r2SCAN+D3(BJ)-ATM+SOC gives La_Y in MgYSc₂Zn₄ in R3̄m (with 14.3% lanthanum) a density of states within about 0.4 eV of the Fermi level of 0.594 states/eV per atom. r²SCAN predicts that Pd substituting for Ge in Bi4Ge3O12 in I-43d (1 in 6) has a mean distance from the doped site to its 4 nearest neighbours of 1.936 Å and a change in volume per atom of -0.346 %. vdW-DF2 gives the (100) surface of MnCu₄S₅ in I4̄ (8.1 Å slab) a work function of 5.70 eV. r²SCAN predicts that W_Ta in Mg₄AlTaO₈ in F4̄3m (1 in every 4 substituted) has a net spin moment of the cell of 1 μB. HSE06 predicts that ScNi2Al in Fm-3m has a density of states within about 0.4 eV of the Fermi level of 0.449 states/eV per atom. HSE06 predicts that S substituting for Sb in Sc4AsSbBi2 in P2/m (1 in 4) has a density of states within about 0.4 eV of the Fermi level of 0.184 states/eV per atom. r2SCAN+D3(BJ) gives CuAg3Br2Cl6 in Cm (remark: doubtful: a missing or small moment may come from starting with too little spin, or none) a density of states within about 0.4 eV of the Fermi level of 0.622 states/eV per atom. PBEsol predicts that the (001) surface of SrCuGe in P2₁3 (12.9 Å slab) has a density of states within about 0.2 eV of the Fermi level of 0.574 states/eV per atom. r2SCAN+rVV10 gives Ir substituting for Co in ScCo in Pm-3m (1 in 16) (remark: doubtful: the moment doesn't fit the electron count, so bands are partly filled on this k-mesh) a net spin moment of the cell of 4.45 μB and a largest spin moment on one atom of 1.068 μB. optB88-vdW gives La₂Y₂BiSb in Imma (remark: doubtful: it includes the strain energy of another functional's geometry) an energy of mixing from LaYBi and LaYSb in the P4/nmm structure of 2.337 meV/atom. PBEsol gives Sr substituting for K (8-fold site) in K3ZnF6 in I4/m (1 in 9) a density of states within about 0.4 eV of the Fermi level of 0.544 states/eV per atom. PBEsol predicts that Fe₇Ni₂ in P3̄m1 has a lattice constant a of 3.982 Å and a lattice constant c of 7.286 Å. PBEsol gives the (101) surface of Ta4FeZn in P4/mcc (3.9 Å film) a surface energy of 2.70 J/m2. WC gives TaNbRu6 in P4/mmm (remark: doubtful: it includes the strain energy of another functional's geometry) an energy of mixing from NbRu3 and TaRu3 in the Pm-3m structure of -0.517 meV/atom. r²SCAN predicts that La_Hf in Hf₂TiGeO₈ in P2/m (1 in every 4 substituted) has a mean distance from the doped site to its 6 nearest neighbours of 2.447 Å and a change in volume per atom of 8.405 %. LDA predicts that Mn substituting for Co in Co3Si in P63/mmc (1 in 18) has a density of states within about 0.4 eV of the Fermi level of 1.336 states/eV per atom, a spin polarisation near the Fermi level of 0.10 %, a net spin moment of the cell of 2.683 μB and a largest spin moment on one atom of 1.769 μB. r²SCAN gives the (11-20) surface of GaAl3AsSb3 in P3m1 (6.4 Å film) a theoretical band gap of 0.84 eV. rev-vdW-DF2 gives La4MoSeS2Te8 in Cm a mean distance from Se to its 5 nearest neighbours of 3.092 Å and a mean distance from Mo to its 5 nearest neighbours of 2.827 Å. PBEsol predicts that neutral Va_Nb (next to 4 Nb and 4 Ru) in Nb₃Ru in P4/mmm (Ru-rich environment, 32 atoms per supercell) has a formation energy of 3.42 eV. As measured, undoped AgInSe2 (chalcopyrite, I-42d) has a band gap of 1.2 eV (direct). r²SCAN gives Ge_Ag in silver indium diselenide in R3̄m (1 in every 7 substituted) a theoretical widest gap near the Fermi level of 0.370 eV and a theoretical gap between filled and empty levels of 0.000 eV. PBEsol gives Ba₂MgAu₆Si in R3̄m a density of states within about 0.4 eV of the Fermi level of 0.409 states/eV per atom. r²SCAN gives Ni_Ir (site 2 of 2) in TiCrIr₆ in P6̄m2 (1 in every 18 substituted) a lattice constant a of 5.411 Å, a lattice constant c of 4.328 Å, a mean distance from the doped site to its 12 nearest neighbours of 2.678 Å and a change in volume per atom of -0.931 %. optPBE-vdW gives a neutral Si vacancy (site 11 of 11) in Sn2GeSi11 in Cm (42-atom cell) (remark: doubtful: the moment doesn't fit the electron count, so bands are partly filled on this k-mesh) a net spin moment of the cell of 1.094 μB and a largest spin moment on one atom of 0.089 μB. SevenNet-l3i5 (machine-learned potential) predicts that Cd₄SiGe₃P₄As₄ in P1 has a volume of 24.4 Å³/atom.